DFT results

Compound, Symmetry, Method, Mean bond length at the Zr site for 4-fold coordination [Å]
HfZrO4, P21/m, PBE, 2.074
ZrSiO4, C2, PBEsol, 2.010